First-principles data

compound  system  method  remark  H − H(separated reactants) at 298 K [kJ mol⁻¹]
intermediate of the gas-phase ligand exchange TaF5 + Al(N(CH3)2)3 → Ta(N(CH3)2)F4 + Al(N(CH3)2)2F  S = 0, new bonds formed and old bonds not yet broken  r²SCAN-D4//ωB97X-D3(BJ)  not checked against measurements  -182.1
the reactant complex of the gas-phase reaction HfCpCl3 + C6H5OH → Hf(OC6H5)Cl3 + CpH  singlet; second reactant: a molecular model of a phenolic hydroxyl; surface modeled: an oxidised carbon mask, or a resist  r²SCAN-D4//ωB97X-D3(BJ)  not checked against measurements  -30.9
gas-phase adduct of TiBr4 with N2H4 preceding protonolysis to Ti(NH2NH)Br3 and HBr  in the singlet electronic state  ωB97M-V//ωB97X-D3(BJ)  not checked against measurements  -80.8
intermediate minimum on the potential energy surface for the gas-phase ligand exchange MoCl4 + Al(CH3)3 → Mo(CH3)Cl3 + Al(CH3)2Cl  total spin 1, having the pre-existing bonds as well as the new ones  r²SCAN-D4//ωB97X-D3(BJ) (ωB97X-V for some structures)  not checked against measurements  -82.6
product complex of the gas-phase reaction Si(CH3)3(NHSi(CH3)3) + HOSiH2OSiH2OH → Si(CH3)3(OSiH2OSiH2OH) + Si(CH3)3(NH2)  singlet; path: proton relay through the neighboring OH; second reactant: a molecular model of a pair of neighbouring silanols; surface modeled: silica  ωB97M-V//ωB97X-D3(BJ)  not checked against measurements  -101.6
the reactant complex of the gas-phase protolysis BCl3 + H2O2 → BCl2OOH + HCl  singlet  PW6B95-D3(BJ)//ωB97X-D3(BJ)  not checked against measurements  -23.3
the product complex of the gas-phase ligand exchange Rh(CH2CHCH2)3 + AlI3 → Rh(CH2CHCH2)2I + Al(CH2CHCH2)I2  singlet  PW6B95-D3(BJ)//ωB97X-D3(BJ)  not checked against measurements  -115.8
product complex (PC) for the ligand exchange BCl3(g) + Al(CH3)3(g) → BCl2CH3(g) + Al(CH3)2Cl(g)  in the singlet electronic state  PW6B95-D3(BJ)//ωB97X-D3(BJ)  not checked against measurements  -155.0